Compound; Symmetry; Method; In3GaN4–In3AlN4 mixing energy (Pm endmembers as reference) [meV atom⁻¹]
ordered In0.75Al0.125Ga0.125N; Cm; GGA-PBE; 0.322